Formula	Case	Method	Remark	Outward kinetic energy of escaped aluminum (estimated, 15.51 eV recoil) [eV]	Outward kinetic energy of escaped aluminum (estimated, 18.77 eV recoil) [eV]
clean Al(110) surface after addition of 8.9 O/nm²	recoil ejection of Al from the surface, kick along the outward normal to the Al atom, which has 2 Al-Al and 4 Al-O bonds to the surface and lies 0.49 Å below the highest atom, 0.90 nm² cell at 0 K	r2SCAN molecular dynamics	not checked against measurements	1.25	4.86